When SrPb intermetallic (space group No. 63) (crystal structure from r2SCAN, cell edges c, a, b in order of increasing length) is calculated with LAK + Boltzmann transport with a constant mean free path (remark: not checked against measurements), the orbital magnetoresistance with the field perpendicular to the current (three-axis average, field × mean free path = 100 T nm) is 1.1 %, the orbital magnetoresistance with the field perpendicular to the current (three-axis average, field × mean free path = 1000 T nm) is 37 %, the relative resistivity change from orbital motion in a longitudinal magnetic field, averaged over three axes at Bℓ = 100 T nm is 0.62 % and the relative resistivity change from orbital motion in a longitudinal magnetic field, averaged over three axes at Bℓ = 1000 T nm is 9.1 %.

When Sc<sub>2</sub>RuIn intermetallic (space group No. 123) (structure optimized with r2SCAN) is calculated with r2SCAN with spin–orbit coupling + Boltzmann transport with a constant mean free path (remark: not checked against measurements), the orbital magnetoresistance with the field perpendicular to the current (three-axis average, field × mean free path = 100 T nm) is 1.0 %, the orbital magnetoresistance with the field perpendicular to the current (three-axis average, field × mean free path = 1000 T nm) is 31 %, the relative resistivity change from orbital motion in a longitudinal magnetic field, averaged over three axes at Bℓ = 100 T nm is 0.15 % and the relative resistivity change from orbital motion in a longitudinal magnetic field, averaged over three axes at Bℓ = 1000 T nm is 2.6 %.

When Ta<sub>5</sub>B<sub>6</sub> (tantalum boride) (space group No. 65) (after r2SCAN structural relaxation, unit cell with a < c < b) is calculated with PBEsol + Boltzmann transport with a constant mean free path (remark: not checked against measurements), the orbital magnetoresistance with the field perpendicular to the current (three-axis average, field × mean free path = 100 T nm) is 2.1 %, the orbital magnetoresistance with the field perpendicular to the current (three-axis average, field × mean free path = 1000 T nm) is 52 %, the relative resistivity change from orbital motion in a longitudinal magnetic field, averaged over three axes at Bℓ = 100 T nm is 0.79 % and the relative resistivity change from orbital motion in a longitudinal magnetic field, averaged over three axes at Bℓ = 1000 T nm is 15 %.

When Mg<sub>3</sub>Au intermetallic (space group No. 194) (structure optimized with r2SCAN) is calculated with r2SCAN + Boltzmann transport with a constant mean free path (remark: not checked against measurements), the orbital magnetoresistance with the field perpendicular to the current (three-axis average, field × mean free path = 100 T nm) is 1.8 %, the orbital magnetoresistance with the field perpendicular to the current (three-axis average, field × mean free path = 1000 T nm) is 38 %, the relative resistivity change from orbital motion in a longitudinal magnetic field, averaged over three axes at Bℓ = 100 T nm is 0.76 % and the relative resistivity change from orbital motion in a longitudinal magnetic field, averaged over three axes at Bℓ = 1000 T nm is 12 %.

When NbSn2 (space group Fddd) (r2SCAN structure, axes a < b < c) is calculated with PBEsol + Boltzmann transport with a constant mean free path (remark: not checked against measurements), the orbital magnetoresistance with the field perpendicular to the current (three-axis average, field × mean free path = 100 T nm) is 4.7 %, the orbital magnetoresistance with the field perpendicular to the current (three-axis average, field × mean free path = 1000 T nm) is 96 %, the relative resistivity change from orbital motion in a longitudinal magnetic field, averaged over three axes at Bℓ = 100 T nm is 1.9 % and the relative resistivity change from orbital motion in a longitudinal magnetic field, averaged over three axes at Bℓ = 1000 T nm is 26 %.

When Pt<sub>5</sub>Al<sub>3</sub> intermetallic (space group No. 55) (crystal structure from r2SCAN, cell edges c, a, b in order of increasing length) is calculated with r2SCAN + Boltzmann transport with a constant mean free path (remark: not checked against measurements), the orbital magnetoresistance with the field perpendicular to the current (three-axis average, field × mean free path = 100 T nm) is 1.4 %, the orbital magnetoresistance with the field perpendicular to the current (three-axis average, field × mean free path = 1000 T nm) is 39 %, the relative resistivity change from orbital motion in a longitudinal magnetic field, averaged over three axes at Bℓ = 100 T nm is 0.49 % and the relative resistivity change from orbital motion in a longitudinal magnetic field, averaged over three axes at Bℓ = 1000 T nm is 9.8 %.

We ran HSE06 + Boltzmann transport with a constant mean free path on Heusler InNi<sub>2</sub>Ti (structure optimized with r2SCAN) (remark: not checked against measurements; the lattice has imaginary phonons at 295 K in one or more functionals) and found that its orbital magnetoresistance with the field perpendicular to the current (three-axis average, field × mean free path = 100 T nm) is 1.6 %, its orbital magnetoresistance with the field perpendicular to the current (three-axis average, field × mean free path = 1000 T nm) is 38 %, its relative resistivity change from orbital motion in a longitudinal magnetic field, averaged over three axes at Bℓ = 100 T nm is 1.0 % and its relative resistivity change from orbital motion in a longitudinal magnetic field, averaged over three axes at Bℓ = 1000 T nm is 15 %.

We ran HSE06 + Boltzmann transport with a constant mean free path on TaBe<sub>12</sub> intermetallic (space group No. 139) (structure optimized with r2SCAN) (remark: not checked against measurements) and found that its orbital magnetoresistance with the field perpendicular to the current (three-axis average, field × mean free path = 100 T nm) is 2.5 %, its orbital magnetoresistance with the field perpendicular to the current (three-axis average, field × mean free path = 1000 T nm) is 47 %, its relative resistivity change from orbital motion in a longitudinal magnetic field, averaged over three axes at Bℓ = 100 T nm is 1.1 % and its relative resistivity change from orbital motion in a longitudinal magnetic field, averaged over three axes at Bℓ = 1000 T nm is 27 %.

When ScCd<sub>7</sub> intermetallic (space group No. 63) (after r2SCAN structural relaxation, unit cell with a < c < b) is calculated with HSE06 + Boltzmann transport with a constant mean free path (remark: not checked against measurements), the orbital magnetoresistance with the field perpendicular to the current (three-axis average, field × mean free path = 100 T nm) is 4.2 %, the orbital magnetoresistance with the field perpendicular to the current (three-axis average, field × mean free path = 1000 T nm) is 83 %, the relative resistivity change from orbital motion in a longitudinal magnetic field, averaged over three axes at Bℓ = 100 T nm is 2.3 % and the relative resistivity change from orbital motion in a longitudinal magnetic field, averaged over three axes at Bℓ = 1000 T nm is 34 %.

We ran r2SCAN with spin–orbit coupling + Boltzmann transport with a constant mean free path on ScOsB<sub>2</sub> (scandium osmium boride) (space group No. 62) (DFT-r2SCAN optimised structure, b<sub>0</sub> < a<sub>0</sub> < c<sub>0</sub>) (remark: not checked against measurements) and found that its orbital magnetoresistance with the field perpendicular to the current (three-axis average, field × mean free path = 100 T nm) is 2.0 %, its orbital magnetoresistance with the field perpendicular to the current (three-axis average, field × mean free path = 1000 T nm) is 61 %, its relative resistivity change from orbital motion in a longitudinal magnetic field, averaged over three axes at Bℓ = 100 T nm is 0.66 % and its relative resistivity change from orbital motion in a longitudinal magnetic field, averaged over three axes at Bℓ = 1000 T nm is 11 %.

When Mg<sub>3</sub>Pd intermetallic (space group No. 185) (structure optimized with r2SCAN) is calculated with PBEsol + Boltzmann transport with a constant mean free path (remark: not checked against measurements), the orbital magnetoresistance with the field perpendicular to the current (three-axis average, field × mean free path = 100 T nm) is 11 %, the orbital magnetoresistance with the field perpendicular to the current (three-axis average, field × mean free path = 1000 T nm) is 170 %, the relative resistivity change from orbital motion in a longitudinal magnetic field, averaged over three axes at Bℓ = 100 T nm is 5.6 % and the relative resistivity change from orbital motion in a longitudinal magnetic field, averaged over three axes at Bℓ = 1000 T nm is 50 %.

We ran HSE06 + Boltzmann transport with a constant mean free path on Mg<sub>2</sub>Ni<sub>3</sub>Si Laves phase (structure optimized with r2SCAN) (remark: not checked against measurements) and found that its orbital magnetoresistance with the field perpendicular to the current (three-axis average, field × mean free path = 100 T nm) is 2.0 %, its orbital magnetoresistance with the field perpendicular to the current (three-axis average, field × mean free path = 1000 T nm) is 69 %, its relative resistivity change from orbital motion in a longitudinal magnetic field, averaged over three axes at Bℓ = 100 T nm is 1.2 % and its relative resistivity change from orbital motion in a longitudinal magnetic field, averaged over three axes at Bℓ = 1000 T nm is 38 %.